{"formula": "InGa₂P₃", "sg": "P3m1", "case": "V_Ga× center (site 1 of 4), supercell size: 36 atoms", "xc": "r²SCANh", "remark": "doubtful: a hybrid seldom loses a moment, so this one has probably kept a false state from its start", "calculated widest gap near the Fermi level [eV]": 1.110, "calculated gap between filled and empty levels [eV]": 0.000, "net spin moment of the cell [μB]": 0.000, "largest spin moment on one atom [μB]": 0.003}
{"formula": "LiAgSc2Se4", "sg": "I-4", "xc": "PET-OMAD-S (machine-learned potential)", "shear modulus (Hill average) [GPa]": 8.42, "Young's modulus (Hill average) [GPa]": 23.60, "elastic constant C11 [GPa]": 46.68, "elastic constant C12 [GPa]": 34.79, "elastic constant C13 [GPa]": 36.60, "elastic constant C33 [GPa]": 49.92}
{"formula": "Ba₂TaAs₃ (100)", "sg": "Cmcm", "case": "19.2 Å slab", "xc": "HISS", "remark": "doubtful: it includes the strain energy of another functional's geometry", "surface energy [J/m2]": 0.59}
{"formula": "PtZn5Co3", "sg": "Imm2", "xc": "PBEsol", "remark": "doubtful", "energy of mixing from PtZn8 and PtCo8 in the I4/mmm structure [meV/atom]": 15.39}